Q: What does r2SCAN give for cubic Li₃Sb?
A: The crystal density is 3.38 g cm⁻³, the E_compound − E_competing phases is 10 meV atom⁻¹ and the energy of cohesion is 2.55 eV per atom.
In experiments on it, the density is 3.34 g/cm³ (β, BiF3 type, X-ray density).

Q: What does r2SCAN give for MnNiZn (P-4m2)?
A: The crystal density is 7.83 g cm⁻³, the E_compound − E_competing phases is 34 meV atom⁻¹, the energy of cohesion is 3.32 eV per atom and the Fermi-level density of states is 0.29 per eV per atom.

Task: estimate the r2SCAN result for Ba2 Fe2 O5 (P4/mmm, #123).
Answer: crystal density 6.06 g cm⁻³ and energy of cohesion 5.37 eV per atom

Task: estimate the r2SCAN result for Co2 Mg2 Ni1 Se5 (P-4m2, #115).
Answer: crystal density 4.48 g cm⁻³, E_compound − E_competing phases 63 meV atom⁻¹ and energy of cohesion 3.74 eV per atom

Task: estimate the r2SCAN result for H1 Mn1 Nd1 Si1 (P4/nmm, #129).
Answer: crystal density 5.84 g cm⁻³, E_compound − E_competing phases -25 meV atom⁻¹ and Fermi-level density of states 0.03 per eV per atom

Q: What does r2SCAN give for Cu1 Ni3 O4 (P4/nmm, #129)?
A: The crystal density is 6.88 g cm⁻³, the E_compound − E_competing phases is 51 meV atom⁻¹ and the energy of cohesion is 4.67 eV per atom.

Task: estimate the r2SCAN result for SrCa(OH)4 (I41/a).
Answer: crystal density 2.88 g cm⁻³, E_compound − E_competing phases 115 meV atom⁻¹ and energy of cohesion 4.34 eV per atom

Q: What does r2SCAN+U give for calcite-type FeBO₃?
A: The crystal density is 4.23 g cm⁻³ and the E_compound − E_competing phases is -28 meV atom⁻¹.
Experimentally, it has a density of 4.28 g/cm³ (trigonal, 298 K, X-ray density).

Task: estimate the r2SCAN result for Mn2Fe9Co9 (P4/mmm).
Answer: crystal density 8.28 g cm⁻³, E_compound − E_competing phases 5 meV atom⁻¹, energy of cohesion 4.76 eV per atom and Fermi-level density of states 0.20 per eV per atom

Q: What does r2SCAN give for Fe6 Mn1 N2 Pt1 (P4/mmm, #123)?
A: The crystal density is 8.99 g cm⁻³, the E_compound − E_competing phases is 30 meV atom⁻¹ and the Fermi-level density of states is 0.55 per eV per atom.

Q: What does r2SCAN give for Mo2 Ni3 Si1 (P6₃/mmc, #194)?
A: The crystal density is 9.11 g cm⁻³, the energy of cohesion is 5.33 eV per atom and the Fermi-level density of states is 0.71 per eV per atom.

Q: What does r2SCAN give for LaCoMnO6 (P312)?
A: The crystal density is 5.39 g cm⁻³ and the energy of cohesion is 5.33 eV per atom.

Q: What does r2SCAN give for H2 O2 Sr1 (Pnma, #62)?
A: The crystal density is 3.47 g cm⁻³, the E_compound − E_competing phases is -53 meV atom⁻¹ and the energy of cohesion is 4.40 eV per atom.

Task: estimate the r2SCAN result for Cr1 Fe1 La1 O6 (P312, #149).
Answer: crystal density 5.21 g cm⁻³ and energy of cohesion 5.54 eV per atom

Task: estimate the r2SCAN result for Ir2 Mn5 Pt1 Te2 (P4/nmm, #129).
Answer: crystal density 9.46 g cm⁻³, energy of cohesion 4.58 eV per atom and Fermi-level density of states 0.36 per eV per atom

Q: What does r2SCAN give for Fe1 K1 S2 (C2/c, #15)?
A: The crystal density is 2.64 g cm⁻³, the E_compound − E_competing phases is -62 meV atom⁻¹ and the energy of cohesion is 3.90 eV per atom.
Measurements on it find a density of 2.563 g/cm³.

Q: What does r2SCAN give for Mn2 Si2 Th1 (I4/mmm, #139)?
A: The crystal density is 7.49 g cm⁻³, the E_compound − E_competing phases is -105 meV atom⁻¹, the energy of cohesion is 4.98 eV per atom and the Fermi-level density of states is 0.36 per eV per atom.

Q: What does r2SCAN give for Fe1 Mn1 O2 (Cc, #9)?
A: The crystal density is 4.95 g cm⁻³, the E_compound − E_competing phases is 111 meV atom⁻¹ and the energy of cohesion is 4.98 eV per atom.

Task: estimate the r2SCAN result for LuZnPO (R-3m).
Answer: crystal density 7.54 g cm⁻³, E_compound − E_competing phases -9 meV atom⁻¹ and energy of cohesion 5.01 eV per atom

Task: estimate the r2SCAN result for Ga1 Mn2 Na1 O4 (Pmn2₁, #31).
Answer: crystal density 4.23 g cm⁻³, E_compound − E_competing phases 21 meV atom⁻¹ and energy of cohesion 4.68 eV per atom

Q: What does r2SCAN give for Al1 Be1 Mn2 (Fm-3m, #225)?
A: The crystal density is 4.88 g cm⁻³, the E_compound − E_competing phases is 119 meV atom⁻¹, the energy of cohesion is 3.60 eV per atom and the Fermi-level density of states is 0.46 per eV per atom.

Q: What does r2SCAN give for Hf1 Ir1 Si1 (P-62m, #189)?
A: The crystal density is 14.12 g cm⁻³, the energy of cohesion is 7.18 eV per atom and the Fermi-level density of states is 0.416 per eV per atom.

Q: What does r2SCAN give for NdCrAsO (P4/nmm)?
A: The crystal density is 6.58 g cm⁻³, the E_compound − E_competing phases is 13 meV atom⁻¹ and the Fermi-level density of states is 0.46 per eV per atom.

Q: What does r2SCAN give for As2 Eu1 Fe2 (I4/mmm, #139)?
A: The crystal density is 7.19 g cm⁻³, the E_compound − E_competing phases is -57 meV atom⁻¹, the energy of cohesion is 4.10 eV per atom and the Fermi-level density of states is 0.23 per eV per atom.

Task: estimate the PBE result for As2 Fe2 Sr1 (I4/mmm, #139).
Answer: crystal density 6.12 g cm⁻³, E_compound − E_competing phases -38 meV atom⁻¹, energy of cohesion 4.03 eV per atom and Fermi-level density of states 0.18 per eV per atom
As measured, it has a density of 6.098 g/cm³ (ThCr2Si2 type, single crystal, 250 K, single-crystal x-ray diffraction).

Task: estimate the HSE06 result for La2 Mn2 O3 Se2 (I4/mmm, #139).
Answer: crystal density 6.06 g cm⁻³

Q: What does r2SCAN+U give for T-phase BiFeO₃?
A: The crystal density is 7.83 g cm⁻³ and the E_compound − E_competing phases is 19 meV atom⁻¹.
Experiment gives BiFeO3 (R3c) a density of 8.4 g/cm³.

Q: What does r2SCAN give for CoBr2 (P-3m1)?
A: The crystal density is 4.71 g cm⁻³, the E_compound − E_competing phases is -197 meV atom⁻¹ and the energy of cohesion is 3.11 eV per atom.
Experiment gives it a density of 4.849 g/cm³ (C6) and a cohesive energy of 3.1 eV per atom.

Q: What does r2SCAN give for cubic LaAlO₃?
A: The crystal density is 6.54 g cm⁻³, the E_compound − E_competing phases is -67 meV atom⁻¹ and the energy of cohesion is 6.82 eV per atom.
In the lab, LaAlO3 (rhombohedral perovskite, R-3c) shows a density of 6.51 g/cm³.

Q: What does r2SCAN+rVV10 give for Ca9Sb6O2 (I4/m)?
A: The crystal density is 4.01 g cm⁻³ and the energy of cohesion is 4.14 eV per atom.

Task: estimate the r2SCAN result for Mn1 Rh1 (Pm-3m, #221).
Answer: crystal density 9.38 g cm⁻³, energy of cohesion 4.75 eV per atom and Fermi-level density of states 0.81 per eV per atom

Q: What does r2SCAN give for Mn2CoGe2 (I4/mmm)?
A: The crystal density is 7.68 g cm⁻³, the energy of cohesion is 3.77 eV per atom and the Fermi-level density of states is 0.438 per eV per atom.